Computed values

Calculations on the first intermediate in the aqueous cleavage of the Ge-O bond of Ge(OH)2F-OSiH3 (a cluster model of SiGe's oxide) by HF (3 further explicit waters, etchant at 1 mol/L, associative path; at this point: adduct) with ωB97M-V/SMD//B3LYP-D4 yield a Ge-O Wiberg bond order (bond to the leaving group) of 0.72, an IAO partial charge of the central Ge of 1.81 e and an intrinsic atomic orbital (IAO) charge of the departing oxygen of -0.98 e.
Calculations on zinc blende GaN co-doped with 16.7% Zn and 8.33% Ta on the cation sites (fully relaxed, single Ga$_{36}$Zn$_8$Ta$_4$N$_{48}$ SQS) with r2SCAN+rVV10 yield a cell volume per cation of 23.36 Å^3.
With r2SCAN+rVV10, we obtain for layer-ordered wurtzite AlN with In on 16.7% of cation sites, filling one basal plane after the next adjacent one (no applied stress or strain, Al$_{40}$In$_8$N$_{48}$ cell, mono-domain) a clamped-ion piezoelectric coefficient e33 of -0.52 C m⁻², an e33^int of 1.82 C m⁻² and a C33 (clamped-ion) of 456 GPa.
Calculations on the aqueous cleavage of the Si-O bond of Si(OH)2-O in the ring Si(OH)2O(Si(OH)2O)3 (a cluster model of SiO2) by water (helped by H3PO4) (3 further explicit waters, etchant at 1 mol/L, associative path) with ωB97M-V/SMD//B3LYP-D4 (remark: this method missed its lab check) yield a reactant complex (RC) electronic energy relative to infinitely separated reactants of -83.3 kJ/mol, a ΔE‡_el (separated reactants → TS1, Si-O bond formation) of -27.9 kJ/mol, an electronic energy of the intermediate (IM, adduct) relative to the separated-reactant asymptote of -44.1 kJ/mol, a ΔE$_{el}$(TS2, Si–O cleavage + 3 H transfers) vs. separated reactants of -15.6 kJ/mol and a product complex (PC) electronic energy relative to infinitely separated reactants of -51.4 kJ/mol.
Calculations on the initial uptake of bis(cyclopentadienyl)dihydridomolybdenum with no inhibitor on H-terminated Si(100)-(2×1) (one H per dimer atom) vs. a-SiO$_2$ (4.1 OH/nm²) (precursor supplied at 10 Pa) with transition-state theory on HSE06-D3(BJ)//r2SCAN+rVV10 (no better than guessing on published processes) (remark: r2SCAN+rVV10 missed its lab check on sticking probabilities; first steps on ideal surfaces, not a film's selectivity; one patch of a glass that a learned potential made; the limits are for a further step that takes 1 s or no time; the slab has a lower form; this approach missed its lab check on selectivity; uptake on H-terminated Si is rough; uptake on SiO2 may be too high) yield a lower bound on log10 of the uptake rate on hydrogen-terminated silicon relative to SiO$_2$ at 150 °C of -14.8, a lower bound on log10 of the uptake rate on hydrogen-terminated silicon relative to SiO$_2$ at 250 °C of -7.7, an upper-bound log10 relative uptake rate on H-passivated Si with respect to SiO$_2$ at 150 °C of -6.8 and an upper-bound log10 relative uptake rate on H-passivated Si with respect to SiO$_2$ at 250 °C of -5.6.
Calculations on cation–anion codoped Pca2₁ Hf$_{0.5}$Zr$_{0.5}$O$_2$ (Nb on 6.25% of cation sites, N on 3.12% of anion sites) (0 GPa, Hf$_{15}$Zr$_{15}$Nb$_2$O$_{62}$N$_2$ quasirandom supercell, single configuration, single domain, 1-axis on the long axis, 3-axis on the polarization vector as defined from cubic fluorite) with r2SCAN+rVV10 (remark: not checked against measurements) yield an elastic stiffness constant C$_{11}$ of 380 GPa, an elastic stiffness constant C$_{22}$ of 402 GPa, an elastic stiffness constant C$_{33}$ of 397 GPa, an elastic stiffness constant C$_{23}$ of 131 GPa, an elastic stiffness constant C$_{13}$ of 111 GPa and an elastic stiffness constant C$_{12}$ of 143 GPa.
With r2SCAN ΔSCF, we obtain for Al-site Au in sapphire (Al$_2$O$_3$) (charge +2, atom: O with 3 Al at 1.88 to 2.01 Å and 1 Au at 1.98 Å, 2.0 Å from the defect) (remark: such values missed their lab check; less sure, as charge may have moved towards the hole) an O 1s core-level shift relative to the perfect crystal of 1.28 eV and a ΔE$_B$(O 1s) due to final-state effects (vs. the pristine host) of -1.02 eV.
With r²SCAN, we obtain for molybdenum interstitial in amorphous Zn$_2$SiO$_4$ (mean over the most stable site of each cell) (remark: not checked against measurements; a learned potential made the glass) a trap level E$_t$ − E$_v$ (+4/+3) of 0.68 eV.
Calculations on Al(CH$_3$)F* → AlF* + CH$_3$* on Al/Ni-terminated NiAl(110) with rev-vdW-DF2 (remark: this method puts whole depositions too far uphill) yield a reaction energy with each species adsorbed separately of 0.75 eV.
Calculations on LaPd2Sb2 (P4/nmm) (r2SCAN structure) with LAK + Boltzmann transport with a constant mean free path (remark: the same calculation in r2SCAN missed its lab check) yield an ordinary Hall coefficient for B ∥ a and ω$_{cτ}$ ≪ 1 at 295 K (R$_H$ < 0 for electrons) of 4.27 ×10⁻¹⁰ m³/C, an ordinary part of the weak-field Hall coefficient at 295 K for H//c (R$_H$ < 0 if electron-like) of -0.170 ×10⁻¹⁰ m³/C and an ordinary ⟨R$_H$⟩ (295 K, B → 0, orientation average) of 2.79 ×10⁻¹⁰ m³/C.
Calculations on one K atom on free-standing monolayer 1H-MoS2 with one S vacancy in the upper face with rev-vdW-DF2 on r2SCAN+rVV10 geometries (remark: the same calculation in r2SCAN+rVV10 missed its lab check) yield a binding energy at the global-minimum site with respect to the free atom, positive if bound of 2.63 eV, a transition-state energy for penetration relative to the free atom of 7.02 eV, an energy of the most strongly bound site measured from the adatom state on the pristine sheet of -1.02 eV and a relative energy of the pass-through transition state (zero: adatom on pristine sheet) of 8.63 eV.
Calculations on an ordered monolayer of the thiol C2H6S (R-SH → RS* + ½ H2, R = ethyl) on bare (111)-oriented copper surface (3.64 molecules/nm², 1 per cell) with rev-vdW-DF2 (remark: without the metal adatoms that real thiolates bind) yield an average number of bonds anchoring the adsorbate to the surface of 3 per molecule and a mean S_ads–Cu_surf bond length of 2.47 angstrom.
With PBEsol on HSE06 geometries, we obtain for the Y interstitial in c-Si (charge +2, spin 1/2, about C3v symmetry, nucleus: Si with 4 Si at 2.31 to 2.54 Å and 1 Y at 2.55 Å, 2.55 Å from the atom with the most spin) a spin density integrated over the atom's Voronoi cell of 0.029 electrons.
Calculations on a free-standing Hf$_{0.5}$Zr$_{0.5}$O$_2$ slab (parent phase: polar orthorhombic Pca21, orientation: (101), cation layers: 8) (spontaneous polarization along c, Hf/Zr/Hf/Zr plane sequence, 4 H$_2$O/37 Å² adsorbed on each face, 1 H⁺/37 Å² shifted from the + face to the − face) with r2SCAN+rVV10 (remark: not checked against measurements) yield an average M–O_3c bond length on the positive polar face of 2.13 angstrom, an average q$_{Bader}$ of O bound to 3 cations (P+ face) of -1.30 e, an average length of the bond from OH to its 1 coordinating metal ion at the positive polar termination of 2.06 angstrom, a Bader charge averaged over OH species bonded to 1 cation at the surface with positive bound charge of -0.68 e, an avg. OH–cation bond length (CN 2, positive polar face) of 2.22 angstrom and an average Bader charge of OH coordinated to 2 cations on the positively polarized surface of -0.70 e.
Calculations on the reaction Si-H + HBr → Si-Br + H2 of one molecule with one Si-H bond in hydrogenated amorphous silicon nitride (SiN:H) with 20% H (modelled as Si44N62H26) (at one 1.48 Å bond picked for a low transition state, with the attacked Si bonded to H at 1.48, N at 1.72, N at 1.73 and N at 1.75 Å, and the leaving H to 1 Si) with transition-state theory on r2SCAN+rVV10 (remark: not checked against measurements; the glass is a bond-switching model; may be several orders of magnitude too high; no tunnelling or back reaction) yield a log10(k/s⁻¹) at 25 °C, with the molecule already next to the bond of -11.8 and a log₁₀ of the pseudo-first-order rate constant per bond in s⁻¹, in equilibrium with gas at 1 bar and 25 °C of -11.8.
Calculations on solid Sn(C6H6NSe)(Me)2Cl (C6H6NSe has SMILES Cc1cccnc1[Se-]) (molecular solid, P21/c, 4 f.u. per primitive cell) with PBE0-D4//rev-vdW-DF2 (remark: the same calculation in rev-vdW-DF2 missed its lab check on differences between like compounds) yield a static-lattice sublimation energy of 110.0 kJ/mol, a ΔH$_{subl}$ at 298 K (est., static energy less 2RT) of 105.0 kJ/mol and a DFT-D4 dispersion term in the electronic sublimation energy of 104.6 kJ/mol.
With HSE06-D3(BJ)//r2SCAN+rVV10, we obtain for the reaction Hf* + 4 Cl* + CH3CN(g) → Hf vacancy + HfCl4(CH3CN)(g) at a top Hf atom (originally bonded to 4 O and 3 Cl) on chlorine-terminated m-HfO$_2$($\bar{1}$11) with a Cl surface density of 9.2 nm⁻² (surface unit cell of 1.31 nm²) (remark: not checked against measurements; includes the strain of a crowded layer; may include a rearrangement of the surface) an overall ΔE per removed atom of 1.14 eV.
With ωB97X-D3(BJ), we obtain for gaseous TaBr4⁺ (singlet, cation of: tantalum tetrabromide) a ZPVE of 0.106 eV, a lowest harmonic wavenumber ν̃_min of 79 cm^-1 and a harmonic wavenumber of the highest-frequency mode of 339 cm^-1.
With binary-encounter-Bethe (BEB) theory on Hartree-Fock orbitals with an ωB97M-V threshold, we obtain for gaseous VCl (name: vanadium monochloride) (remark: not checked against measurements; its ionization threshold is unsure; Hartree-Fock's electronic state may differ from DFT's) an electron-impact total ionization cross section (TICS) at 50 eV of 7.32 Å², an electron-impact total ionization cross section (TICS) at 70 eV of 7.41 Å², an electron-impact total ionization cross section (TICS) at 100 eV of 7.04 Å², an electron-impact total ionization cross section (TICS) at 200 eV of 5.50 Å², an electron-impact total ionization cross section (TICS) at 500 eV of 3.24 Å² and an electron-impact total ionization cross section (TICS) at 1000 eV of 1.98 Å².
Calculations on gaseous FeCpH(CO)2 (name: dicarbonyl(cyclopentadienyl)hydridoiron) with binary-encounter-Bethe (BEB) theory on Hartree-Fock orbitals with an ωB97M-V threshold (remark: not checked against measurements; Hartree-Fock's electronic state may differ from DFT's) yield a peak total electron-impact ionisation cross-section of 19.1 Å² and a position of the maximum in the electron ionisation cross-section of 86 eV.
With CCSD(T)//ωB97X-D3(BJ), we obtain for the gas-phase dissociative ionization e⁻ + ZnEt(NMe2) → Zn(NMe2) + C2H5⁺ + 2 e⁻ (remark: not checked against measurements) a thermodynamic threshold energy at 0 K of 11.20 eV.
With DD-RSH-CAM, we obtain for Be-site B in wurtzite BeO a shortest B–O bond length, q = +1 of 1.50 angstrom, a B dopant offset from the lattice site at q = +1 of 0.01 angstrom, a shortest B–O bond length, q = -1 of 1.52 angstrom and a B dopant offset from the lattice site at q = -1 of 0.78 angstrom.
Calculations on Mo(CO)6 adsorbed on a full inhibitor layer of butylphosphonic acid (bound by BuPO3H2 → PC4H10O3* + ½ H2; 5.4 per nm²), less one molecule per cell, on W (110), bare (1.48 nm² surface unit cell) with r2SCAN+rVV10 (remark: not checked against measurements; the reference layer relaxed to a lower form) yield a molecular adsorption energy (negative if bound) of -0.54 eV.
Calculations on rutile TiO2 with 2 Al for Ti and 1 O vacancy in 8 formula units (lowest arrangement found, (101) film strained 50% of the way to the lattice of MoO2, space group P1, the ideal rutile cell's axes, single domain at 0 K and fixed strain) with r2SCAN+rVV10 with PBEsol's Born charges and ε∞ (remark: this method missed its lab check; the cell is polar, so this may be a frozen ferroelectric's response; undoped rutile TiO2 comes out much too soft) yield a lowest principal static k-value of 22.7, a second-largest principal static dielectric constant of 32.0 and a highest principal value of the static permittivity tensor of 80.7.
Calculations on an O atom (bonded to 1 In, 1 Ga and 1 Zn; 3.90 Å from the defect) at interstitial H (charge +1; as a hydroxyl; nearest metals Zn at 2.2 Å, Ga at 2.3 Å, In at 2.4 Å, In at 2.6 Å and Zn at 2.7 Å) in InGaZnO$_4$ with an amorphous structure with LAK on r2SCAN geometries (remark: such values missed their lab check; a learned potential made the glass) yield a C_Q(¹⁷O) of 3.26 MHz.
Calculations on gaseous TiMeCl2⁻ (triplet, anion of: dichloro(methyl)titanium) with ωB97X-D3(BJ) yield an interatomic distance d(Ti-C) of 2.179 angstrom, a min. Ti-Cl distance (centre to ligand) of 2.354 angstrom, a largest Ti–Cl separation between centre and ligand of 2.377 angstrom, a smallest ∠(C–Ti–Cl) of 108 deg, a ∠(C–Ti–Cl)_max of 123 deg and a bond angle ∠(Cl–Ti–Cl) of 130 deg.
With r2SCAN-D4/SMD//B3LYP-D4, we obtain for HF-induced Hf–O bond scission in HfF$_3$-OSi(OH)$_3$ (a cluster representing hafnium silicate) in water (with 3 extra explicit water molecules and 1 M etchant, route where the new group first attaches to the metal) (remark: this method missed its lab check; the change with temperature is unreliable; the metal has fewer neighbors than in many solids, so may react far more easily than its film; the metal may hold too few waters; ωB97M-V's barriers on metals are below measured ones; forms with a further bridge, which can be much lower, were left out) a common logarithm of the transition-state theory (TST) rate per bond per second in 1 molar etchant at 80 °C of 6.7.
With DD-r2SCAN, we obtain for the Ir interstitial in 4H-SiC (P6$_3$mc) (total magnetization (μB): 0 for q = +1, 1 for q = 0) (remark: such values missed their lab check) a Franck–Condon relaxation energy in charge state +1 after a vertical transition from charge state 0 of 0.77 eV, an electron–phonon coupling strength (Huang–Rhys factor) in charge state +1, from the geometry of charge state 0 of 27, an accepting-mode phonon energy ħΩ for charge state +1, along the +1/0 configuration coordinate of 26 meV, a Franck–Condon relaxation energy in charge state 0 after a vertical transition from charge state +1 of 0.56 eV, an electron–phonon coupling strength (Huang–Rhys factor) in charge state 0, from the geometry of charge state +1 of 19 and an accepting-mode phonon energy ħΩ for charge state 0, along the +1/0 configuration coordinate of 26 meV.
With rev-vdW-DF2, we obtain for CH$_3$CH* dissociation to CH$_3$* + CH* on β-Mo$_2$N(001) (Mo/N termination) a stretched C–C distance of the dissociating bond in the transition state of 1.96 angstrom, a rigid-slab imaginary frequency at the first-order saddle point, given as a positive number of 546 cm^-1, a q$_{Bader}$(ads) at the TS of -0.91 e and a ZPE correction to the forward barrier of -0.04 eV.
With harmonic transition-state theory on optB88-vdW//rev-vdW-DF2, we obtain for NbCl$_5$* + SiI$_3$* → NbCl$_4$* + SiClI$_3$* on NbSi$_2$(10$\bar{1}$2) (Si termination) (remark: the same calculation in rev-vdW-DF2 missed its lab check on barriers; a lower path, on which other bonds change too, may exist; further bonds break past the saddle) a common logarithm of the rate constant of the forward reaction in s⁻¹ per site, at 200 °C and unit coverages of 2.3, a common logarithm of the rate constant of the forward reaction in s⁻¹ per site, at 300 °C and unit coverages of 4.1, a common logarithm of the rate constant of the forward reaction in s⁻¹ per site, at 400 °C and unit coverages of 5.3 and a log10(k$_{rev}$/s⁻¹) at 300 °C, per site at unit coverages of 10.1.
Calculations on a Zn atom (neighbours O at 1.92, 1.97, 2.00 and 2.12 Å; H at 1.76 Å; nearest metal Zn at 2.88 Å; 1.76 Å from the defect) at interstitial H (charge 0; as H on metal; nearest metals Zn at 1.8 Å, Zn at 1.8 Å, In at 3.6 Å, In at 3.6 Å and Zn at 3.6 Å) in indium zinc oxide (amorphous, 1 In per 1 Zn) with HSE06 on r2SCAN geometries (remark: a learned potential made the glass; this form is never the stable one in HSE06) yield a l = 0 component of the spin population in the atom's PAW augmentation sphere of -0.014 electrons, a l = 1 projected spin population in the atom's PAW augmentation sphere of 0.003 electrons and a d-orbital spin population in the atom's PAW sphere of 0.075 electrons.
With harmonic transition-state theory on r2SCAN+rVV10//rev-vdW-DF2, we obtain for the surface step CH$_3$CH* + O* → CH$_2$CH* + OH* on the (10$\bar{1}$1) face of ruthenium (remark: the same calculation in rev-vdW-DF2 missed its lab check on barriers) a common logarithm of the rate constant of the forward reaction in s⁻¹ per site, at 200 °C and unit coverages of 0.3, a common logarithm of the rate constant of the forward reaction in s⁻¹ per site, at 300 °C and unit coverages of 2.4, a common logarithm of the rate constant of the forward reaction in s⁻¹ per site, at 400 °C and unit coverages of 3.9 and a log10(k$_{rev}$/s⁻¹) at 300 °C, per site at unit coverages of 4.9.